DFT results

| Formula | Symmetry | System | Method | Remark | Electron affinity [eV] |
|---|---|---|---|---|---|
| orthorhombic Ga2Al3As5 | Imm2, orthorhombic | (1 0 0) slab, 8.1 Å film | LDA | doubtful: the k-points may have missed a band edge, or a crossing of bands | 4.31 |